GGA-PBE run on PtSb₂ [Pa3̄], on the lattice of AuSb2 finished: lowest Γ-point phonon frequency excluding acoustic modes (imaginary reported as negative) = 64.08 cm⁻¹